Calculated properties

## Cd₅ZnP₂BiAs (Amm2)
PBE results
remark: doubtful: it includes the strain energy of another functional's geometry
mixing energy relative to Cd₅ZnP₂As₂ and Cd₅ZnP₂Bi₂ in the Cmmm structure: -9.439 meV per atom